Computed values

S on O's site in HfZrO4 (space group Pc) (on the O site with 2 Hf + 1 Zr neighbours at a mean 2.11 Å, net spin 0 μB at charge +4 and 1 μB at charge +3, in a metastable form at charge +4) was studied in HISS (remark: it has rearranged away from the named sites; one charge is never the lowest (negative U); such values missed their lab check), where its PL FWHM (0 K, electron capture, initial charge +4) equals 0.58 eV. Within r²SCAN, Ge on Al's site next to a vacancy of O in α-Al2O3 (space group R-3c) (net spin 0 μB at charge +3 and 1 μB at charge +2, in a metastable form at charge +3) (remark: one charge is never the lowest (negative U); the pair isn't bound at some charges; such values missed their lab check) is found to have a PL FWHM (0 K, electron capture, initial charge +3) of 0.70 eV. Within HISS, a vacancy–boron defect pair (VN–BSi) in β-Si₃N₄ (on the N site with 3 Si neighbours at a mean 1.73 Å, net spin 0 μB at charge 0 and 1 μB at charge -1) (remark: one charge is never the lowest (negative U); such values missed their lab check) is found to have a photoluminescence linewidth at 0 K for recombination of a valence-band hole with the defect in charge state -1 of 0.57 eV. Within r²SCAN, Cr on Al's site in rhombohedral LaAlO3 (space group R-3c) (net spin 2 μB at charge +1 and 3 μB at charge 0) (remark: such values missed their lab check) is found to have a PL FWHM (0 K, electron capture, initial charge +1) of 0.53 eV. Ti on Zn's site in zinc-blende ZnS (space group F-43m) (net spin 0 μB at charge +2 and 1 μB at charge +1) was studied in DD-r2SCAN (remark: such values missed their lab check), where its PL FWHM (0 K, electron capture, initial charge +2) equals 0.31 eV. A sulfur–boron defect pair (SSi–BSi) in c-Si (net spin 0 μB at charge +1 and 1 μB at charge 0) was studied in r²SCAN (remark: such values missed their lab check), where its PL FWHM (0 K, electron capture, initial charge +1) equals 0.07 eV and its photoluminescence linewidth at 0 K for recombination of a valence-band hole with the defect in charge state 0 equals 0.08 eV. A vacancy–cadmium defect pair (VGa–CdGa) in wurtzite GaN (net spin 1 μB at charge +1 and 0 μB at charge 0) was studied in HISS (remark: the same atoms are lower as another defect; such values missed their lab check), where its PL FWHM (0 K, electron capture, initial charge +1) equals 0.45 eV and its photoluminescence linewidth at 0 K for recombination of a valence-band hole with the defect in charge state 0 equals 0.43 eV. Boron-site bismuth (BiB) in cubic BAs (net spin 0 μB at charge +2 and 1 μB at charge +1) was studied in DD-r2SCAN (remark: such values missed their lab check), where its PL FWHM (0 K, electron capture, initial charge +2) equals 0.13 eV and its photoluminescence linewidth at 0 K for recombination of a valence-band hole with the defect in charge state +1 equals 0.13 eV.